compound; symmetry; method; result
AlSbO3; R-3; r²SCAN+rVV10; heat of formation -2.41 eV atom⁻¹
monoclinic MoMg2O5; C2/c; PBE; magnetic moment 0.00 μ_B/atom